Crystal & System & Theory & Remark & Harmonic vibrational wavenumber ν̃ [cm⁻¹] \\
\hline
α-cristobalite SiO2(101) with 4.9 single silanols per nm² & band of the Si-O stretch of O bonded to Hf and Si (mixed with the O-C stretch of CH2 bonded to C and O; one mode per cell) at the reacting site after the step O-H* + Hf(OEt)4 → O-Hf(OEt)3* + EtOH, 1.6 nm² cell & r2SCAN+rVV10 & such values missed their lab check in r2SCAN+rVV10; the product may have lower forms & 1061 \\